According to PBE0-D3(BJ), gaseous NbCl4 has a dipole moment (magnitude) of 0.00 D, an E_HOMO of -6.36 eV, a calculated E_LUMO − E_HOMO of 2.58 eV, a zero-point vibration energy of 13.0 kJ mol⁻¹ and a S° at 298 K of 378 J/(mol K).

According to PBE0-D3(BJ), gaseous Ir(dmamp)3 (dmamp: 1-dimethylamino-2-methyl-2-propoxo) has a total dipole moment of 6.83 D, an E_HOMO of -4.62 eV, a calculated ΔE_HOMO-LUMO of 4.18 eV, a zero point energy of 1592.6 kJ mol⁻¹, a standard molar entropy S°_m(298 K) of 749 J/(mol K) and a harmonic ν̃ of the most intense IR band of 3041 cm^-1.

According to ωB97M-V without VV10//ωB97X-D3(BJ), gaseous SnOBr2 (name: dibromooxotin) has a permanent electric dipole moment of 3.09 D.

According to scalar-relativistic r2SCAN, the V–Te pair (neutral atoms, isolated) (most stable electronic state found, plus sign indicates excess positive charge on the Te side) has a dipole moment at R = 2.2 Å of -4.86 D.

According to scalar-relativistic r2SCAN, the Na–Cu pair (neutral atoms, isolated) (most stable electronic state found, plus sign indicates excess positive charge on the Cu side) has a dipole moment at R = 1 Å of -1.19 D, a dipole moment at R = 1.1 Å of -2.20 D, a dipole moment at R = 1.2 Å of -3.16 D, a dipole moment at R = 1.3 Å of -3.45 D, a dipole moment at R = 1.4 Å of -3.67 D and a dipole moment at R = 1.5 Å of -3.85 D.

At the ωB97M-V without VV10//ωB97X-D3(BJ) level, gaseous RhCp(CO)(PMe3) (name: carbonyl(cyclopentadienyl)(trimethylphosphine)rhodium) shows a permanent electric dipole moment of 3.72 D.

According to rev-vdW-DF2, gaseous AlC9H23N2O, the monomer of Al2(C7H17N2O)2(Me)4 (C7H17N2O has SMILES CN(C)CC([O-])CN(C)C) (from the crystal with space group P-1, 1 formula unit per primitive cell, hypothetical packing copied from the In analogue, an ordered model of a disordered crystal) has a dipole moment magnitude of 4.71 D.

At the rev-vdW-DF2 level, gaseous Ti(C13H15)(C7H7) (C13H15 has SMILES CC(C)(C)[c-]1ccc2ccccc21, C7H7 has SMILES C1=CC=C[CH-]C=C1) (from the crystal with space group P21/c, 4 formula units per primitive cell, hypothetical packing copied from the Zr analogue) shows a dipole moment magnitude of 1.84 D and an average Ti-C bond distance of 2.271 Å.

According to PBE0-D3(BJ), gaseous InMe3(PMe3) has a total dipole moment of 5.12 D, an E_HOMO of -6.32 eV, a calculated ΔE_HOMO-LUMO of 5.83 eV, a zero point energy of 575.7 kJ mol⁻¹, a standard molar entropy S°_m(298 K) of 542 J/(mol K) and a harmonic ν̃ of the most intense IR band of 696 cm^-1.

According to scalar-relativistic r2SCAN, an isolated pair of neutral Ca and Au atoms (lowest electronic state found, positive if the Au end is positive) has a dipole moment at R = 0.3 Å of 3.02 D, a dipole moment at R = 0.35 Å of 0.47 D, a dipole moment at R = 0.4 Å of 1.76 D, a dipole moment at R = 0.45 Å of -1.13 D, a dipole moment at R = 0.5 Å of -1.73 D and a dipole moment at R = 0.6 Å of -4.46 D.

At the scalar-relativistic r2SCAN level, the V–Mn pair (neutral atoms, isolated) (most stable electronic state found, plus sign indicates excess positive charge on the Mn side) shows a dipole moment at R = 1.1 Å of -1.12 D, a dipole moment at R = 1.2 Å of -0.90 D, a dipole moment at R = 1.3 Å of -0.79 D, a dipole moment at R = 1.4 Å of -0.76 D, a dipole moment at R = 1.5 Å of -0.79 D and a dipole moment at R = 1.6 Å of -0.92 D.

According to scalar-relativistic r2SCAN, an isolated pair of neutral Zr and Cs atoms (lowest electronic state found, positive if the Cs end is positive) has a dipole moment at R = 0.35 Å of -2.55 D, a dipole moment at R = 0.4 Å of -3.51 D, a dipole moment at R = 0.45 Å of -3.84 D, a dipole moment at R = 0.5 Å of -2.60 D, a dipole moment at R = 0.6 Å of -2.49 D and a dipole moment at R = 0.7 Å of 1.38 D.

At the ωB97M-V without VV10//ωB97X-D3(BJ) level, gaseous MoO2(NH2) (name: amidodioxomolybdenum) shows a permanent electric dipole moment of 4.36 D.

At the ωB97M-V without VV10//ωB97X-D3(BJ) level, gaseous SiPhF2 (name: difluoro(phenyl)silicon) shows a permanent electric dipole moment of 2.72 D.

According to ωB97M-V without VV10//ωB97X-D3(BJ), gaseous InMe2(NHtBu) (name: (tert-butylamido)dimethylindium) has a permanent electric dipole moment of 0.33 D.

At the scalar-relativistic r2SCAN level, the Mg–Ir pair (neutral atoms, isolated) (most stable electronic state found, plus sign indicates excess positive charge on the Ir side) shows a dipole moment at R = 2 Å of -2.66 D and a dipole moment at R = 2.2 Å of -0.73 D.

According to PBE0-D3(BJ), gaseous [BH2(NMe2)]2 has a total dipole moment of 0.51 D, an E_HOMO of -7.52 eV, a calculated ΔE_HOMO-LUMO of 7.36 eV, a zero point energy of 566.6 kJ mol⁻¹, a standard molar entropy S°_m(298 K) of 380 J/(mol K) and a harmonic ν̃ of the most intense IR band of 2546 cm^-1.

According to ωB97X-D3(BJ), gaseous Zn(SiH2Cl)Cl has a magnitude of the dipole moment of 1.93 D.

At the rev-vdW-DF2 level, gaseous Ni(S2CNEt2)2 (from the crystal with space group P21/c, 2 formula units per primitive cell) shows a dipole moment magnitude of 0.00 D, a lowest harmonic vibrational frequency of 15 cm^-1 and an average Ni-S bond distance of 2.198 Å.

At the scalar-relativistic r2SCAN level, the O–Ne pair (neutral atoms, isolated) (most stable electronic state found, plus sign indicates excess positive charge on the Ne side) shows a dipole moment at R = 2.2 Å of 0.17 D, a dipole moment at R = 2.4 Å of 0.09 D and a dipole moment at R = 2.6 Å of 0.05 D.

At the ωB97X-D3(BJ) level, gaseous Hf(OSiH2OSiH2Cl)Cp2Cl shows a magnitude of the dipole moment of 2.82 D.

According to rev-vdW-DF2, gaseous Ga2(C8H18As)2(Et)4 (C8H18As has SMILES CC(C)(C)[As-]C(C)(C)C) (from the crystal with space group P2/c, 2 formula units per primitive cell, hypothetical packing copied from the In analogue) has a dipole moment magnitude of 0.15 D, a lowest harmonic vibrational frequency of 33 cm^-1, an average Ga-C bond distance of 2.015 Å and an average Ga-As bond distance of 2.571 Å.

According to PBE0-D3(BJ), gaseous [AlCl2(OAc)]2 has a total dipole moment of 0.06 D, an E_HOMO of -8.91 eV, a calculated ΔE_HOMO-LUMO of 7.11 eV, a zero point energy of 298.3 kJ mol⁻¹, a standard molar entropy S°_m(298 K) of 582 J/(mol K) and a harmonic ν̃ of the most intense IR band of 1666 cm^-1.

According to PBE0-D3(BJ), gaseous Mo(NtBu)2F2 has a total dipole moment of 3.92 D, an E_HOMO of -7.20 eV, a calculated ΔE_HOMO-LUMO of 5.70 eV, a zero point energy of 677.7 kJ mol⁻¹, a standard molar entropy S°_m(298 K) of 545 J/(mol K) and a harmonic ν̃ of the most intense IR band of 1273 cm^-1.